Calculated properties

Calculations on beta-InSe with r²SCAN with spin–orbit coupling (remark: The undoped crystal's own electrons and holes change the coefficient by 10 μV/K or more up to 10¹⁸ per cm³ at 900 K, and the second set's often at heavier doping and lower temperature too. Those values hang on the gap, and on giving electrons and holes the same relaxation time. r2SCAN usually makes a gap too narrow. HSE06 gives these bands a gap of 1.18 eV) yield a relaxation-time-normalized electrical conductivity of the undoped crystal parallel to the a axis at 600 K of 0.00052 ×10¹⁸ per Ω m s, a relaxation-time-normalized electrical conductivity of the undoped crystal parallel to the a axis at 900 K of 0.016 ×10¹⁸ per Ω m s, an undoped electrical conductivity over relaxation time along the c axis at 600 K of 0.0012 ×10¹⁸ per Ω m s and an undoped electrical conductivity over relaxation time along the c axis at 900 K of 0.032 ×10¹⁸ per Ω m s.
Calculations on Ba2ZrSe2S2 [I4/mmm] with r²SCAN with spin–orbit coupling (remark: The undoped crystal's own electrons and holes change the coefficient by 10 μV/K or more up to 10¹⁸ per cm³ at 600 K and up to 10¹⁹ at 900 K, and the second set's often at heavier doping and lower temperature too. Those values, of which some even have their sign reversed, hang on the gap, and on giving electrons and holes the same relaxation time. r2SCAN usually makes a gap too narrow. HSE06 gives these bands a gap of 1.03 eV) yield a relaxation-time-normalized electrical conductivity of the undoped crystal at room temperature of 9.8e-06 ×10¹⁸ per Ω m s, a relaxation-time-normalized electrical conductivity of the undoped crystal at 600 K of 0.017 ×10¹⁸ per Ω m s and a relaxation-time-normalized electrical conductivity of the undoped crystal at 900 K of 0.27 ×10¹⁸ per Ω m s.
Calculations on chalcopyrite In<sub>0.5</sub>Ga<sub>0.5</sub>Sb with r²SCAN with spin–orbit coupling (remark: The undoped crystal's own electrons and holes change the coefficient by 10 μV/K or more up to 10¹⁸ per cm³ at 300 K, up to 10¹⁹ at 600 K and up to 10¹⁹ at 900 K, and the second set's often at heavier doping and lower temperature too. Those values, of which some even have their sign reversed, hang on the gap, and on giving electrons and holes the same relaxation time. r2SCAN usually makes a gap too narrow. HSE06 gives these bands a gap of 0.39 eV) yield a relaxation-time-normalized electrical conductivity of the undoped crystal at room temperature of 0.16 ×10¹⁸ per Ω m s, a relaxation-time-normalized electrical conductivity of the undoped crystal at 600 K of 0.59 ×10¹⁸ per Ω m s and a relaxation-time-normalized electrical conductivity of the undoped crystal at 900 K of 1.3 ×10¹⁸ per Ω m s.
With r²SCAN with spin–orbit coupling, we obtain for GaSiTe<sub>3</sub> [P-31m] (remark: The undoped crystal's own electrons and holes change the coefficient by 10 μV/K or more up to 10¹⁸ per cm³ at 300 K, up to 10¹⁹ at 600 K and up to 10²⁰ at 900 K, and the second set's often at heavier doping and lower temperature too. Those values, of which some even have their sign reversed, hang on the gap, and on giving electrons and holes the same relaxation time. r2SCAN usually makes a gap too narrow. HSE06 gives these bands a gap of 0.42 eV) a relaxation-time-normalized electrical conductivity of the undoped crystal at room temperature of 0.087 ×10¹⁸ per Ω m s, a relaxation-time-normalized electrical conductivity of the undoped crystal at 600 K of 1.2 ×10¹⁸ per Ω m s and a relaxation-time-normalized electrical conductivity of the undoped crystal at 900 K of 4.0 ×10¹⁸ per Ω m s.
Calculations on CdUO4 [Cmmm] with r²SCAN with spin–orbit coupling (remark: The holes are so heavy that they may hop rather than move in bands, which the calculation assumes) yield a relaxation-time-normalized electrical conductivity of the undoped crystal at 900 K of 9.8e-05 ×10¹⁸ per Ω m s.
Calculations on MgHfNi<sub>2</sub>Bi<sub>2</sub> [I-42d] with HSE06 with spin–orbit coupling yield a relaxation-time-normalized electrical conductivity of the undoped crystal at room temperature of 0.019 ×10¹⁸ per Ω m s, a relaxation-time-normalized electrical conductivity of the undoped crystal at 600 K of 0.59 ×10¹⁸ per Ω m s and a relaxation-time-normalized electrical conductivity of the undoped crystal at 900 K of 2.3 ×10¹⁸ per Ω m s.
With r²SCAN with spin–orbit coupling, we obtain for Ag2SnTeSe2 [Cmc21] (remark: The undoped crystal's own electrons and holes change the coefficient by 10 μV/K or more up to 10¹⁸ per cm³ at 300 K, up to 10¹⁹ at 600 K and up to 10²⁰ at 900 K, and the second set's often at heavier doping and lower temperature too. Those values, of which some even have their sign reversed, hang on the gap, and on giving electrons and holes the same relaxation time. r2SCAN usually makes a gap too narrow. HSE06 gives these bands a gap of 0.63 eV) an undoped electrical conductivity over relaxation time along the c axis at room temperature of 0.040 ×10¹⁸ per Ω m s, an undoped electrical conductivity over relaxation time along the c axis at 600 K of 0.53 ×10¹⁸ per Ω m s and an undoped electrical conductivity over relaxation time along the c axis at 900 K of 1.5 ×10¹⁸ per Ω m s.
Calculations on HfSeS [P3m1] with r²SCAN with spin–orbit coupling (remark: The undoped crystal's own electrons and holes change the coefficient by 10 μV/K or more up to 10¹⁸ per cm³ at 900 K, and the second set's often at heavier doping and lower temperature too. Those values hang on the gap, and on giving electrons and holes the same relaxation time. r2SCAN usually makes a gap too narrow. HSE06 gives these bands a gap of 1.28 eV) yield a relaxation-time-normalized electrical conductivity of the undoped crystal parallel to the a axis at 600 K of 0.0025 ×10¹⁸ per Ω m s, a relaxation-time-normalized electrical conductivity of the undoped crystal parallel to the a axis at 900 K of 0.087 ×10¹⁸ per Ω m s, an undoped electrical conductivity over relaxation time along the c axis at 600 K of 0.00043 ×10¹⁸ per Ω m s and an undoped electrical conductivity over relaxation time along the c axis at 900 K of 0.017 ×10¹⁸ per Ω m s.
Calculations on InNbO<sub>3</sub> [R-3] with HSE06 with spin–orbit coupling yield a relaxation-time-normalized electrical conductivity of the undoped crystal at 900 K of 0.0010 ×10¹⁸ per Ω m s.
Calculations on AgScSnS<sub>4</sub> [Imma] with HSE06 with spin–orbit coupling yield a relaxation-time-normalized electrical conductivity of the undoped crystal parallel to the a axis at 600 K of 0.00071 ×10¹⁸ per Ω m s, a relaxation-time-normalized electrical conductivity of the undoped crystal parallel to the a axis at 900 K of 0.026 ×10¹⁸ per Ω m s, a σ<sub>b</sub>/τ (undoped, 600 K) of 0.00082 ×10¹⁸ per Ω m s, a σ<sub>b</sub>/τ (undoped, 900 K) of 0.028 ×10¹⁸ per Ω m s, an undoped electrical conductivity over relaxation time along the c axis at 600 K of 0.00070 ×10¹⁸ per Ω m s and an undoped electrical conductivity over relaxation time along the c axis at 900 K of 0.025 ×10¹⁸ per Ω m s.
With HSE06 with spin–orbit coupling, we obtain for Ca<sub>3</sub>SnH<sub>2</sub> [Cmcm] an undoped electrical conductivity over relaxation time along the c axis at room temperature of 0.00011 ×10¹⁸ per Ω m s, an undoped electrical conductivity over relaxation time along the c axis at 600 K of 0.050 ×10¹⁸ per Ω m s and an undoped electrical conductivity over relaxation time along the c axis at 900 K of 0.56 ×10¹⁸ per Ω m s.
Calculations on CaPdBN [P4/nmm] with r²SCAN with spin–orbit coupling (remark: The undoped crystal's own electrons and holes change the coefficient by 10 μV/K or more up to 10²⁰ per cm³ at 300 K, up to 10²¹ at 600 K and up to 10²¹ at 900 K, and the second set's often at heavier doping and lower temperature too. Those values, of which some even have their sign reversed, hang on the overlap, and on giving electrons and holes the same relaxation time. r2SCAN can close a real gap. HSE06 gives these bands no gap) yield a relaxation-time-normalized electrical conductivity of the undoped crystal parallel to the a axis at room temperature of 82 ×10¹⁸ per Ω m s, a relaxation-time-normalized electrical conductivity of the undoped crystal parallel to the a axis at 600 K of 100 ×10¹⁸ per Ω m s, a relaxation-time-normalized electrical conductivity of the undoped crystal parallel to the a axis at 900 K of 130 ×10¹⁸ per Ω m s, an undoped electrical conductivity over relaxation time along the c axis at room temperature of 15 ×10¹⁸ per Ω m s, an undoped electrical conductivity over relaxation time along the c axis at 600 K of 18 ×10¹⁸ per Ω m s and an undoped electrical conductivity over relaxation time along the c axis at 900 K of 22 ×10¹⁸ per Ω m s.